Calculated properties

With r²SCAN+rVV10, we obtain for HfSCl (Pmmn) an energy relative to the most stable decomposition products of 30 meV per atom and an electronic density of states at the Fermi level N(EF) of 0.33 per eV per atom. With r2SCAN, we obtain for Mn2C (Pnnm) an energy relative to the most stable decomposition products of -14 meV per atom. With r2SCAN, we obtain for Ag2TeI6 (Cc) an energy relative to the most stable decomposition products of 13 meV per atom. Calculations on PbICl (P4/nmm) with r²SCAN+rVV10 yield an energy relative to the most stable decomposition products of 15 meV per atom. With r²SCAN+U, we obtain for Mn2VO5 (C2/c) an energy relative to the most stable decomposition products of 33 meV per atom. With PBE, we obtain for BiAu2Cs5 (C2/m) an energy relative to the most stable decomposition products of 18 meV per atom. With r2SCAN, we obtain for Ti2Al2O7 (Cm) an energy relative to the most stable decomposition products of 49 meV per atom. With PBE, we obtain for VMn2Cl6 (R-3) an energy relative to the most stable decomposition products of -6 meV per atom. Calculations on GaFe3Mn6 (I41md) with r2SCAN yield an energy relative to the most stable decomposition products of 70 meV per atom and an electronic density of states at the Fermi level N(EF) of 0.54 per eV per atom. Calculations on Pt3K4Sb2 (P-3m1) with r²SCAN+rVV10 yield an energy relative to the most stable decomposition products of 7 meV per atom. With r²SCAN+U, we obtain for Co2O5P (C2/c) an energy relative to the most stable decomposition products of 20 meV per atom. Calculations on HfLu2O4S (Cmc21) with r2SCAN yield an energy relative to the most stable decomposition products of 34 meV per atom. With r2SCAN, we obtain for RuBaKO4 (C2/m) an energy relative to the most stable decomposition products of 19 meV per atom. With HSE06, we obtain for K2PdTe2 (Immm) an energy relative to the most stable decomposition products of -24 meV per atom. Calculations on ZrTiO4 (P2/c) with r2SCAN yield an energy relative to the most stable decomposition products of 5 meV per atom. Calculations on Co2Na3O5 (P-1) with r²SCAN+U yield an energy relative to the most stable decomposition products of 46 meV per atom. With r²SCAN+rVV10, we obtain for KZrTe2 (R3m) an energy relative to the most stable decomposition products of 0 meV per atom. Calculations on Al2Fe3Ag5S10 (Pm) with r2SCAN yield an energy relative to the most stable decomposition products of 29 meV per atom and a cohesive energy of 3.85 eV atom⁻¹. Calculations on Mo4TiB15 (R3m) with PBE yield an energy relative to the most stable decomposition products of 64 meV per atom and a cohesive energy of 6.58 eV atom⁻¹. With PBE, we obtain for AgAsS2 (Pc) an energy relative to the most stable decomposition products of 36 meV per atom. Calculations on BaVN2I (C2221) with r²SCAN+rVV10 yield an energy relative to the most stable decomposition products of 100 meV per atom. Calculations on Sn2Ni2La (P21/m) with PBE yield an energy relative to the most stable decomposition products of -22 meV per atom. With r2SCAN, we obtain for Li7ONTe (Ima2) an energy relative to the most stable decomposition products of 66 meV per atom and a cohesive energy of 3.17 eV atom⁻¹. With rev-vdW-DF2, we obtain for NHS2F6 (P1) an energy relative to the most stable decomposition products of 114 meV per atom. Calculations on Ca2SrCl6 (C2/c) with r²SCAN+rVV10 yield an energy relative to the most stable decomposition products of 36 meV per atom. With r2SCAN, we obtain for Pd5Rh4V2Mg (P4/mmm) an energy relative to the most stable decomposition products of 35 meV per atom and an electronic density of states at the Fermi level N(EF) of 0.85 per eV per atom. Calculations on Mn2O5S (I41/amd) with r²SCAN+U yield an energy relative to the most stable decomposition products of 56 meV per atom. Calculations on BiPbO2Br (P4/mmm) with r²SCAN+rVV10 yield an energy relative to the most stable decomposition products of 16 meV per atom. Calculations on Mg3Li2Te4 (P-43m) with HSEsol yield an energy relative to the most stable decomposition products of 19 meV per atom. Calculations on La2Cd3Pb3 (Pmmm) with r2SCAN yield an energy relative to the most stable decomposition products of 8 meV per atom. Calculations on PdMnF6 (Fm-3m) with r²SCAN+U yield an energy relative to the most stable decomposition products of 36 meV per atom. With r²SCAN+U, we obtain for LiRuWO6 (P-421m) an energy relative to the most stable decomposition products of 15 meV per atom.